crystal & symmetry & method & heat of formation [eV atom⁻¹] \\
\hline
ordered CdSe0.75Te0.25 & R3m & r2SCAN+SOC & -0.70 \\
CsF6TlZr & P312 & BEEF-vdW & -3.30 \\